First-principles data

We ran r2SCAN on CuAg3Zn2Si2S8 [P1] (uniaxial strain ε = -1% along [010]) and found that its longest distance from S to its first shell of neighbours is 2.563 Å and its mean transverse strain is 0.339 %.
When Mg4NiPtS8 [C2/m] (+1.6% uniaxial strain along [100]) is calculated with r2SCAN, the longest distance from S to its first shell of neighbours is 2.612 Å and the mean transverse strain is -0.534 %.
When Li2HgGeS2Se2 [Fmm2] (+1% (001) biaxial strain) is calculated with HSE06, the longest distance from S to its first shell of neighbours is 2.643 Å and the strain normal to the (001) plane is -1.232 %.
We ran PBEsol on CsNpCuS3 [Cmcm] (uniaxial strain ε = +3% along [010]) and found that its longest distance from S to its first shell of neighbours is 2.642 Å and its mean transverse strain is -0.431 %.
We ran HSE06 on Cd2Zn4STe2Se3 [Cm] (-1% (001) biaxial strain) and found that its longest distance from S to its first shell of neighbours is 2.553 Å and its strain normal to the (001) plane is 0.725 %.
When SO2 [Aea2] (+2% uniaxial strain along [010]) is calculated with HSE06+D3, the longest distance from S to its first shell of neighbours is 1.423 Å and the mean transverse strain is -0.483 %.
When Ba2HfSTe2Se [Immm] is calculated with HSE06, the longest distance from S to its first shell of neighbours is 2.482 Å.
We ran HSE06+D3 on ZrPt2S6 [C2/m] (-1% uniaxial strain along [010]) and found that its longest distance from S to its first shell of neighbours is 2.564 Å and its mean transverse strain is 0.299 %.